Computed values

HSE06 gives a tin atom occupying a silicon lattice site next to an interstitial fluorine atom (Sn_Si–F_i) in α-quartz SiO2 (charge 0, spin 1/2, about C1 symmetry, nucleus: O with 1 Si at 1.68 Å and 1 Sn at 2.07 Å, with the most spin) (remark: HSE06, which gave the structure, may spread the hole too far) an isotropic part of the ¹⁷O hyperfine tensor of -48.9 MHz, an anisotropic ¹⁷O hyperfine coupling constant b (A∥ = a + 2b) of -115 MHz, a ¹⁷O NQCC of -10.4 MHz, an asymmetry parameter of the electric-field-gradient (EFG) tensor of 0.72, a spin density integrated over the atom's Voronoi cell of 0.713 electrons and a PAW-sphere s spin population of the atom of 0.011 electrons. B3LYP-D4/C-PCM predicts that the intermediate formed during Ga–N scission of the GaN model cluster Ga(OH)2(H2O)-NHGa(OH)2(H2O) by aqueous HBr (3 further explicit waters, etchant at 1 mol/L, its parts already together, a path on which the metal first binds the new group; at this point: with the bond whole and a new group other than water on the metal) has an interatomic distance r(Ga-N) for the bond to the departing group of 1.963 Å, a new Ga–Br bond length of 2.387 Å and an entering group–reaction centre–leaving group bond angle of 108 °. r2SCAN predicts that SiGe (F-43m) with P on 3.7% of the Ge sites (8.7×10²⁰ cm⁻³) (ordered alloy, periodic array of neutral dopants, at the undoped r2SCAN lattice, no spin-orbit coupling) (remark: not checked against measurements) has a rigid-band E_F − E_CBM of the pure host at equal electron concentration of 0.260 eV and a rigid-band density of states at the Fermi level of the undoped host at the same electron concentration of 5.3e+21 per eV per cm³. RPBE//rev-vdW-DF2 predicts that the reaction RuCp2* → Ru(Cp)* + (Cp)* on Ru(0001) precovered with 7.5 H per nm² (1.59 nm² surface supercell) (remark: DFT didn't follow the whole path; the clean surface's value is doubtful) has an E_TS(covered) − E_TS(clean), both relative to the gas phase of 0.54 eV. r2SCAN on HSE06 geometries predicts that nickel on a lattice site (NiSi) in Si (charge +1, spin 1/2, about C3v symmetry, nucleus: Ni with 4 Si at 2.28 to 2.29 Å, part of the defect and with the most spin) (remark: transition-metal guests' couplings missed their lab check; sensitive to the k-mesh; much of the isotropic part may be the PAW potential's error; rough, as it's sensitive to the k-mesh; the orbital term is left out, and may be large) has a ⁶¹Ni isotropic hyperfine coupling constant a_iso of 7.59 MHz. DD-PBE0 predicts that an O vacancy in amorphous InGaZnO4 of low density (4.75 g/cm³) (168-atom sample no. 5, Fermi level at the conduction band minimum, against ½O2) (remark: a learned potential made the glass; not checked against measurements; corrected for the glass's own relaxation) has a ΔE_f(min) + ΔE_m(long-range) for charge state +2 of 5.82 eV. r2SCAN+rVV10 predicts that the MoSi2(110)/w-AlN(0001)/MoSi2(110) heterostructure under short-circuit boundary conditions (8 cation planes thick, tetragonal MoSi2 strained to fit the film, abrupt single-domain model) (remark: the same calculation in HSE06 missed its lab check; an electrode reconstructed) has a Schottky barrier for electrons Φ_Bn (P away from the contact) of 2.79 eV, an electron Schottky barrier height with polarization pointing toward the interface of 2.72 eV, a Schottky barrier for holes Φ_Bp (P away from the contact) of 2.13 eV and a hole SBH at the interface on the head side of the polarization vector of 2.21 eV. RPBE//rev-vdW-DF2 predicts that the surface reaction AlClF2* → AlClF* + F* on the Al-terminated γ-TiAl(110) surface (remark: this method puts whole depositions too far uphill) has a ΔE of reaction with adsorbates at infinite separation of 0.47 eV.